Task: estimate the PBEsol + Landauer transport result for the Mn-doped Σ9 (114)[1-10] symmetric tilt grain boundary in bcc Mo (Mo-site substitution, solute areal density 2.37 nm⁻²) (remark: the same calculation in r2SCAN missed its lab check on pure metals' clean boundaries; what a magnetic solute adds depends strongly on the functional; the functionals differ on the solute's moment; may not be converged; its magnetic state is unsure).
Answer: ΔγGB (specific resistance change from the clean GB) -0.011 fΩ m², AR 0.828 fΩ m², ⟨R⟩, average electron reflection probability 51.2 % and specific Landauer conductance (per unit area) 0.6184 ×10¹⁵ S/m²

Q: What does r2SCAN + Landauer transport give for Al substituting for Ni at the asymmetric 52.2° grain boundary (3 -4 0)/(2 -11 10) (Σ75) in CsCl-type NiAl (lowest arrangement found, 1.63 antisite atoms per nm²) (remark: this method missed its lab check on pure metals' clean boundaries; includes any change in the boundary's own structure; a lower structure may exist; may not be converged)?
A: The ΔγGB (specific resistance change from the clean GB) is -0.002 fΩ m².

Task: estimate the LAK + Landauer transport result for S at the symmetric Σ9 (221)[1-10] tilt GB in Rh (fcc) (interstitial solute, areal density 4.62 nm⁻²) (remark: the same calculation in r2SCAN missed its lab check on pure metals' clean boundaries; may not be converged).
Answer: ΔγGB (specific resistance change from the clean GB) 0.109 fΩ m², AR 0.506 fΩ m², ⟨R⟩, average electron reflection probability 53.5 % and specific Landauer conductance (per unit area) 1.058 ×10¹⁵ S/m²

Q: What does r2SCAN + Landauer transport give for Si replacing Ni at a (111) twin boundary in NiSi (MnP-type) (2.63 solutes per nm² of boundary) (remark: this method missed its lab check on pure metals' clean boundaries; may not be converged)?
A: The ΔγGB (specific resistance change from the clean GB) is 0.13 fΩ m², the AR is 1.69 fΩ m², the ⟨R⟩, average electron reflection probability is 50.8 % and the specific Landauer conductance (per unit area) is 0.3012 ×10¹⁵ S/m².

Q: What does LAK + Landauer transport give for interstitial O at the asymmetric 70° grain boundary (10 -6 -4 1)/(8 -6 -2 -9) in hcp Ru (site ranked 41 of 137 from the most stable by a learned potential, 0.99 solute atoms per nm²) (remark: the same calculation in r2SCAN missed its lab check on pure metals' clean boundaries; it moved off that site as it relaxed)?
A: The ΔγGB (specific resistance change from the clean GB) is 0.006 fΩ m², the AR is 0.771 fΩ m², the average probability that an electron coming from the (10 -6 -4 1) grain is reflected is 52.0 %, the average probability that an electron coming from the (8 -6 -2 -9) grain is reflected is 57.8 % and the specific Landauer conductance (per unit area) is 0.7121 ×10¹⁵ S/m².

Task: estimate the LAK + Landauer transport result for Ni at the Σ9 (221)[1-10] symmetric tilt grain boundary in fcc Cu (substituting for Cu, 5.21 solute atoms per nm²) (remark: the same calculation in r2SCAN missed its lab check on pure metals' clean boundaries; the solute hardly binds there; the solute's site lies off the boundary plane; may not be converged).
Answer: ΔγGB (specific resistance change from the clean GB) 0.065 fΩ m², AR 0.320 fΩ m², ⟨R⟩, average electron reflection probability 26.7 % and specific Landauer conductance (per unit area) 0.8344 ×10¹⁵ S/m²

Task: estimate the PBEsol + spin-orbit coupling + Landauer transport result for B-doped Σ5 (210)[001] symmetric tilt grain boundary in fcc Ir (interstitial solute, areal density 3.03 nm⁻²) (remark: the same calculation in r2SCAN missed its lab check on pure metals' clean boundaries; may not be converged).
Answer: ΔγGB (specific resistance change from the clean GB) 0.029 fΩ m², AR 0.525 fΩ m², ⟨R⟩, average electron reflection probability 50.7 % and specific Landauer conductance (per unit area) 0.9649 ×10¹⁵ S/m²

Q: What does r2SCAN + Landauer transport give for Ag on the Si site at the Σ11 (113)[1-10] symmetric tilt grain boundary of fluorite-structured CoSi2 (2.13 solutes per nm² of boundary) (remark: this method missed its lab check on pure metals' clean boundaries; may not be converged)?
A: The ΔγGB (specific resistance change from the clean GB) is -0.15 fΩ m², the AR is 1.84 fΩ m², the ⟨R⟩, average electron reflection probability is 59.6 % and the specific Landauer conductance (per unit area) is 0.3239 ×10¹⁵ S/m².